Simulation summary

Calculations on the reaction AlMe2(OiPr) → AlMe(OiPr)* + Me* (AlMe2(OiPr) = isopropoxodimethylaluminium) at a full inhibitor layer of butanethiol (bound by BuSH → C4H9S* + ½ H2; 5.7 per nm²) on clean (0001) facet of Ru (surface cell area 1.57 nm²) with r2SCAN+rVV10 (remark: an unconfirmed saddle; the inhibitors move aside, over an unknown barrier) yield a r‡(Al–C) for the reacting atoms of 2.69 Å, a r‡(Al–Ru) for the reacting atoms of 2.66 Å and a r‡(C–Ru) for the reacting atoms of 2.61 Å.